formula & symmetry & theory & result \\
\hline
cubic Y12Co6Pt & Im-3 & r2SCAN & field gradient Vzz (Pt) 0.00 ×10²¹ V/m² \\
orthorhombic Na2ZnSn2S6 & Fdd2 & r²SCAN+rVV10 & field gradient Vzz (Na) 1.12 ×10²¹ V/m²; field gradient's asymmetry (Na) 0.31; quadrupole coupling size (Na) 2.82 MHz; highest NQR line (Na) 1.43 MHz; field gradient Vzz (Zn) -0.75 ×10²¹ V/m²; field gradient's asymmetry (Zn) 0.98 \\